Calculated properties

cubic BN (F-43m) doped with Cd on 6.25% of the B sites (5.3×10²¹ cm⁻³), neutral dopants on a regular lattice, r2SCAN cell of the dopant-free crystal, SOC off | HSE06 on r2SCAN geometries (remark: not checked against measurements; its carriers are neither clearly free nor bound; the valence band edge is ill-defined) | theoretical average energy above Ev of the dopant-induced gap band in the majority-spin channel 0.18 eV | theoretical energy of the in-gap impurity band bottom in the majority-spin channel with respect to the valence band edge -0.01 eV | theoretical upper edge of the majority-spin impurity band in the gap, measured from the valence band maximum 0.55 eV | in-gap impurity band filling (majority spin) 100 % | percentage cadmium character of the dopant-induced in-gap band in the majority spin channel 19 % | combined contribution of the sites adjacent to the Cd dopant to the spin-majority defect band in the gap 42 %
AlN (P63mc) at a doping level of 1.3×10²¹ cm⁻³ (2.78% substitution of N by Se), q = 0 dopants in a periodic supercell, undoped-host r2SCAN lattice parameters, site symmetry Cs, scalar-relativistic | TASK on r2SCAN geometries (remark: not checked against measurements) | theoretical average energy above Ev of the dopant-induced gap band in the majority-spin channel 4.19 eV | theoretical energy of the in-gap impurity band bottom in the majority-spin channel with respect to the valence band edge 4.06 eV | theoretical upper edge of the majority-spin impurity band in the gap, measured from the valence band maximum 4.26 eV | in-gap impurity band filling (majority spin) 100 % | percentage selenium character of the dopant-induced in-gap band in the majority spin channel 0.0 % | combined contribution of the sites adjacent to the Se dopant to the spin-majority defect band in the gap 23 %
zinc-blende SiC (3C, F-43m) with 6.25% Cd substitution on the Si sublattice (3.0×10²¹ dopants/cm³), neutral dopants on a regular lattice, r2SCAN cell of the dopant-free crystal, SOC off | LAK on r2SCAN geometries (remark: not checked against measurements; its carriers are neither clearly free nor bound; the valence band edge is ill-defined) | theoretical average energy above Ev of the dopant-induced gap band in the majority-spin channel 0.13 eV | theoretical energy of the in-gap impurity band bottom in the majority-spin channel with respect to the valence band edge -0.08 eV | theoretical upper edge of the majority-spin impurity band in the gap, measured from the valence band maximum 0.35 eV | in-gap impurity band filling (majority spin) 100 % | percentage cadmium character of the dopant-induced in-gap band in the majority spin channel 16 % | combined contribution of the sites adjacent to the Cd dopant to the spin-majority defect band in the gap 39 %
AlN (P63mc) at a doping level of 3.0×10²¹ cm⁻³ (6.25% substitution of Al by Ge), neutral dopants on a regular lattice, r2SCAN cell of the dopant-free crystal, SOC off | LAK on r2SCAN geometries (remark: not checked against measurements; its carriers are neither clearly free nor bound) | theoretical average energy above Ev of the dopant-induced gap band in the majority-spin channel 4.75 eV | theoretical energy of the in-gap impurity band bottom in the majority-spin channel with respect to the valence band edge 3.80 eV | theoretical upper edge of the majority-spin impurity band in the gap, measured from the valence band maximum 5.27 eV | in-gap impurity band filling (majority spin) 81 % | percentage germanium character of the dopant-induced in-gap band in the majority spin channel 37 % | combined contribution of the sites adjacent to the Ge dopant to the spin-majority defect band in the gap 50 %
2H-MoS2:Cl (P63/mmc, [Cl] = 5.8×10²⁰ cm⁻³, 1.56% of S sites), no SOC, bulk layered, periodic neutral dopants at the undoped r2SCAN+rVV10 lattice constants, m site | TASK on r2SCAN+rVV10 geometries (remark: not checked against measurements; another form is close in energy, and other methods may prefer it) | theoretical average energy above Ev of the dopant-induced gap band in the majority-spin channel 0.74 eV | theoretical energy of the in-gap impurity band bottom in the majority-spin channel with respect to the valence band edge 0.70 eV | theoretical upper edge of the majority-spin impurity band in the gap, measured from the valence band maximum 0.78 eV | in-gap impurity band filling (majority spin) 100 % | percentage chlorine character of the dopant-induced in-gap band in the majority spin channel 9 % | combined contribution of the sites adjacent to the Cl dopant to the spin-majority defect band in the gap 62 %
Ga-doped ZnTe (F-43m, 5.6×10²⁰ cm⁻³, 3.12% of Zn sites substituted), periodic impurity array (q = 0), undoped r2SCAN+rVV10 latt. params., w/o SOC | TASK on r2SCAN geometries (remark: not checked against measurements) | theoretical average energy above Ev of the dopant-induced gap band in the majority-spin channel 1.83 eV | theoretical energy of the in-gap impurity band bottom in the majority-spin channel with respect to the valence band edge 1.57 eV | theoretical upper edge of the majority-spin impurity band in the gap, measured from the valence band maximum 1.90 eV | in-gap impurity band filling (majority spin) 100 % | percentage gallium character of the dopant-induced in-gap band in the majority spin channel 31 % | combined contribution of the sites adjacent to the Ga dopant to the spin-majority defect band in the gap 51 %
F-43m phase of GaAs with Pb-for-Ga substitution at 6.25% of the Ga positions (doping level 1.4×10²¹ cm⁻³), neutral dopants on a regular lattice, r2SCAN cell of the dopant-free crystal, SOC off | LAK on r2SCAN geometries (remark: not checked against measurements; its carriers are neither clearly free nor bound) | theoretical average energy above Ev of the dopant-induced gap band in the majority-spin channel 1.19 eV | theoretical energy of the in-gap impurity band bottom in the majority-spin channel with respect to the valence band edge 0.65 eV | theoretical upper edge of the majority-spin impurity band in the gap, measured from the valence band maximum 1.32 eV | in-gap impurity band filling (majority spin) 96 % | percentage lead character of the dopant-induced in-gap band in the majority spin channel 27 % | combined contribution of the sites adjacent to the Pb dopant to the spin-majority defect band in the gap 47 %
manganese-doped R3m InGaZnO4 with a dopant concentration of 1.4×10²¹ cm⁻³ (11.1% of the gallium sites), crystal with separate Ga and Zn layers, neutral dopants in a periodic supercell, undoped r2SCAN lattice parameters, without SOC | LAK on r2SCAN geometries (remark: not checked against measurements; the valence band edge is ill-defined) | theoretical average energy above Ev of the dopant-induced gap band in the majority-spin channel 0.09 eV | theoretical energy of the in-gap impurity band bottom in the majority-spin channel with respect to the valence band edge 0.01 eV | theoretical upper edge of the majority-spin impurity band in the gap, measured from the valence band maximum 0.15 eV | in-gap impurity band filling (majority spin) 100 % | percentage manganese character of the dopant-induced in-gap band in the majority spin channel 46 % | combined contribution of the sites adjacent to the Mn dopant to the spin-majority defect band in the gap 24 %